Calculated properties

C₁₀H₈N₂O₇P₂Sn₃ (space group P1̄) | r²SCAN+rVV10 | ∂E_g/∂p -410 meV/GPa | theoretical volume deformation potential of the band gap a_V 5.60 eV | theoretical change in the smallest direct energy gap per unit volumetric strain 5.08 eV | bulk modulus −V(∂P/∂V) 13.7 GPa
PtPS (space group Pbcn) | r²SCAN+rVV10 | ∂E_g/∂p -61.2 meV/GPa | theoretical volume deformation potential of the band gap a_V 2.94 eV | theoretical change in the smallest direct energy gap per unit volumetric strain 3.42 eV | bulk modulus −V(∂P/∂V) 48.0 GPa
W₂SnO₈ (space group P2/c) | r2SCAN | ∂E_g/∂p 30.3 meV/GPa | theoretical volume deformation potential of the band gap a_V -3.53 eV | theoretical change in the smallest direct energy gap per unit volumetric strain -3.16 eV | bulk modulus −V(∂P/∂V) 116 GPa
defect chalcopyrite zinc aluminum telluride | r²SCAN+rVV10 | ∂E_g/∂p -82.5 meV/GPa | theoretical volume deformation potential of the band gap a_V 3.07 eV | bulk modulus −V(∂P/∂V) 37.2 GPa
VTaCa₂O₆ (space group P2₁/c) | r²SCAN+U | ∂E_g/∂p -10.7 meV/GPa | theoretical volume deformation potential of the band gap a_V 1.93 eV | theoretical change in the smallest direct energy gap per unit volumetric strain 1.39 eV | d ln μ/d ln V of the magnetic moment μ 0.22 | bulk modulus −V(∂P/∂V) 180 GPa
CrCuRbF₆ (space group C2) | r²SCAN+U | ∂E_g/∂p -7.3 meV/GPa | theoretical volume deformation potential of the band gap a_V 0.33 eV | theoretical change in the smallest direct energy gap per unit volumetric strain 0.33 eV | d ln μ/d ln V of the magnetic moment μ 0.02 | bulk modulus −V(∂P/∂V) 44.8 GPa
CuBa₃Sb₂O₉ (space group Cmc2₁) | r2SCAN | ∂E_g/∂p 20.0 meV/GPa | theoretical volume deformation potential of the band gap a_V -2.41 eV | theoretical change in the smallest direct energy gap per unit volumetric strain -2.41 eV | d ln μ/d ln V of the magnetic moment μ 0.13 | bulk modulus −V(∂P/∂V) 120 GPa
ZrWMoO₈ (zirconium tungstomolybdate) (space group P3m1) | r²SCAN+rVV10 | ∂E_g/∂p -38.4 meV/GPa | theoretical volume deformation potential of the band gap a_V 0.15 eV | theoretical change in the smallest direct energy gap per unit volumetric strain 0.11 eV | bulk modulus −V(∂P/∂V) 4.0 GPa
ordered CdTe₀.₇₅S₀.₂₅ (space group Pmn2₁) | r²SCAN+rVV10 | ∂E_g/∂p 62.0 meV/GPa | theoretical volume deformation potential of the band gap a_V -2.90 eV | theoretical change in the smallest direct energy gap per unit volumetric strain -2.90 eV | bulk modulus −V(∂P/∂V) 46.7 GPa
Rb2SiH2F4 (space group C2/m) | r2SCAN | ∂E_g/∂p 178 meV/GPa | theoretical volume deformation potential of the band gap a_V -4.16 eV | theoretical change in the smallest direct energy gap per unit volumetric strain -4.21 eV | bulk modulus −V(∂P/∂V) 23.4 GPa
KC₂O₄N₅·2H₂O (space group P1) | r²SCAN+rVV10 | ∂E_g/∂p -78.4 meV/GPa | theoretical volume deformation potential of the band gap a_V 1.23 eV | theoretical change in the smallest direct energy gap per unit volumetric strain 1.25 eV | bulk modulus −V(∂P/∂V) 15.7 GPa
MgCa₂P₂ (space group Cmc2₁) | r2SCAN | ∂E_g/∂p -42.6 meV/GPa | theoretical volume deformation potential of the band gap a_V 2.20 eV | bulk modulus −V(∂P/∂V) 51.7 GPa
Ni₃OF₅ (space group Amm2) | r²SCAN+U | ∂E_g/∂p -33.3 meV/GPa | theoretical volume deformation potential of the band gap a_V 4.09 eV | theoretical change in the smallest direct energy gap per unit volumetric strain 4.09 eV | d ln μ/d ln V of the magnetic moment μ 0.04 | bulk modulus −V(∂P/∂V) 123 GPa
wollastonite (monocalcium silicate) (space group P1̄) | r2SCAN | ∂E_g/∂p 38.3 meV/GPa | theoretical volume deformation potential of the band gap a_V -3.88 eV | theoretical change in the smallest direct energy gap per unit volumetric strain -4.68 eV | bulk modulus −V(∂P/∂V) 102 GPa; vs experiment: CaSiO3 (perovskite, Pm-3m): bulk modulus = 232 GPa (X-ray diffraction compression)
CdZnGe2P4 (space group I-4) | r2SCAN | ∂E_g/∂p 33.0 meV/GPa | theoretical volume deformation potential of the band gap a_V -2.60 eV | theoretical change in the smallest direct energy gap per unit volumetric strain -5.62 eV | bulk modulus −V(∂P/∂V) 78.7 GPa
K₂NaCoC₆N₆ (space group P2₁/c) | r2SCAN | ∂E_g/∂p 37.6 meV/GPa | theoretical volume deformation potential of the band gap a_V -0.76 eV | theoretical change in the smallest direct energy gap per unit volumetric strain -0.83 eV | bulk modulus −V(∂P/∂V) 20.3 GPa
Cd4SiS6 (space group Cc) | r2SCAN | ∂E_g/∂p 43.0 meV/GPa | theoretical volume deformation potential of the band gap a_V -1.81 eV | theoretical change in the smallest direct energy gap per unit volumetric strain -1.81 eV | bulk modulus −V(∂P/∂V) 42.0 GPa
Mn₃(BO₃)₂ (manganese orthoborate) (space group Pnnm) | r²SCAN+U | ∂E_g/∂p 15.5 meV/GPa | theoretical volume deformation potential of the band gap a_V -2.04 eV | theoretical change in the smallest direct energy gap per unit volumetric strain -1.90 eV | d ln μ/d ln V of the magnetic moment μ 0.09 | bulk modulus −V(∂P/∂V) 132 GPa
AgBaP₃O₉ (space group P2₁2₁2₁) | r2SCAN | ∂E_g/∂p -7.7 meV/GPa | theoretical volume deformation potential of the band gap a_V 0.31 eV | theoretical change in the smallest direct energy gap per unit volumetric strain 0.07 eV | bulk modulus −V(∂P/∂V) 39.8 GPa
Ga₂MgF₆ (space group C2/c) | r2SCAN | ∂E_g/∂p 119 meV/GPa | theoretical volume deformation potential of the band gap a_V -2.79 eV | theoretical change in the smallest direct energy gap per unit volumetric strain -2.69 eV | bulk modulus −V(∂P/∂V) 23.4 GPa
CeTlP₂S₆ (space group P2₁/c) | r2SCAN | ∂E_g/∂p -6.9 meV/GPa | theoretical volume deformation potential of the band gap a_V 0.18 eV | theoretical change in the smallest direct energy gap per unit volumetric strain 0.17 eV | d ln μ/d ln V of the magnetic moment μ 0.04 | bulk modulus −V(∂P/∂V) 25.5 GPa
Pb2ZrTiO6 (space group Cm) | r2SCAN | ∂E_g/∂p -18.7 meV/GPa | theoretical volume deformation potential of the band gap a_V 2.11 eV | theoretical change in the smallest direct energy gap per unit volumetric strain 2.11 eV | bulk modulus −V(∂P/∂V) 113 GPa; vs experiment: PbZr0.5Ti0.5O3 (alloy): bulk modulus = 76 GPa (ceramic, sample possibly porous)
CeSrRb₂O₄ (space group P2/m) | r2SCAN | ∂E_g/∂p 3.2 meV/GPa | theoretical volume deformation potential of the band gap a_V -0.22 eV | theoretical change in the smallest direct energy gap per unit volumetric strain -0.36 eV | bulk modulus −V(∂P/∂V) 69.2 GPa
VYF₅ (space group C2/c) | r²SCAN+U | ∂E_g/∂p -18.7 meV/GPa | theoretical volume deformation potential of the band gap a_V 1.74 eV | theoretical change in the smallest direct energy gap per unit volumetric strain 1.70 eV | d ln μ/d ln V of the magnetic moment μ 0.06 | bulk modulus −V(∂P/∂V) 93.3 GPa